Calculated properties

With HSE06 on r2SCAN geometries, we obtain for a single interstitial Sb atom in a-SiBCN:H with 8% H (mean over cells' lowest sites) (remark: not checked against measurements; the glass is a bond-switching model; the guest binds to a flaw of the glass in some cells; inside a band) a transition level (4+/3+) above E_v of -0.72 eV.
With r2SCAN with HSE06 band edges, we obtain for the Cd_C defect in orthorhombic Si2CN4 in Aea2 (remark: the host's gap may be too narrow) a transition level (2+/0) above E_v of 1.42 eV, a transition level (2+/0) below E_c of 4.35 eV, a transition level (0/2−) above E_v of 3.41 eV and a transition level (0/2−) below E_c of 2.36 eV.
Calculations on the As_Ga–B_Ga complex in zinc-blende GaAs in F-43m (in its lowest form at each charge) with r2SCAN yield a double donor level (2+/+) above E_v of 0.10 eV, a pressure coefficient of the (+2/+1) charge transition level with respect to the valence band edge of 4 meV/GPa and a pressure coefficient of E_C − ε(+2/+1) of 106 meV/GPa.
Calculations on the Ga_Si–Mg_Si complex in 4H-SiC (in its lowest form at each charge) with DD-r2SCAN (remark: the spin is unsure; the pair may not be bound; its two charges lie on unlike sites or axes; not checked against measurements) yield a double acceptor level (−/2−) above E_v of 1.33 eV, a pressure coefficient of the (-1/-2) charge transition level with respect to the valence band edge of 4 meV/GPa and a pressure coefficient of E_C − ε(-1/-2) of -1 meV/GPa.